Calculated properties

protonolysis intermediate (Ta(OH)3Br2 + H2O → Ta(OH)4Br + HBr, gas phase), 2S + 1 = 1, sole reacting bonds: old H-O, new Ta-O | ωB97X-D3(BJ) | Ta-Br distance (bond that the reaction breaks) 3.68 Å | Ta-Br Mayer bond order (bond that the reaction breaks) 0.14 | H-O distance (bond that the reaction breaks) 1.03 Å | H-O Mayer bond order (bond that the reaction breaks) 0.76 | Ta-O distance (bond that the reaction forms) 2.18 Å | Ta-O Mayer bond order (bond that the reaction forms) 0.52